Simulation summary

* La3Ni2As2N3(1 0 1) slab (I4/mmm, #139), La termination above N and La and, on the other side, Ni termination above As: DFT-r2SCAN avg. surface energy γs 1.25 J m-2, tensile surface stress averaged over both faces and all in-plane directions -0.1 N/m
* LaZrNi2Ge2 (P-3m1), (0001) surface, ending in Ge over Ni and, on the other side, ending in La over Ge: DFT-r2SCAN avg. surface energy γs 1.43 J m-2, tensile surface stress averaged over both faces and all in-plane directions 0.5 N/m